Computed values

TlTaWO6 [Ima2] by HSE06 => calculated least direct gap 4.71 eV, calculated band gap with spin-orbit coupling 4.56 eV, calculated least direct gap with spin-orbit coupling 4.59 eV
C14H19N3 [P21, No. 4] by HSE06 => calculated least direct gap 4.38 eV, calculated band gap with spin-orbit coupling 4.30 eV